DFT results

Calculations on Na₂Hg₂CSe (No. 187) with vdW-DF-cx (remark: doubtful: it relaxed to a cell whose proportions differ from the given one's by over 8%) yield a mean atomic volume of 20.9 Å^3/atom.

With DFT-r2SCAN, we obtain for CSi₃ (No. 156) a mean atomic volume of 14.8 Å^3/atom.

Calculations on TiSiC₂ (No. 160) with DFT-PBE yield a mean atomic volume of 11.8 Å^3/atom.

Calculations on SnPbGe₂ (No. 25) with MACE-MPA-0 (machine-learned potential) yield a mean atomic volume of 25.3 Å^3/atom.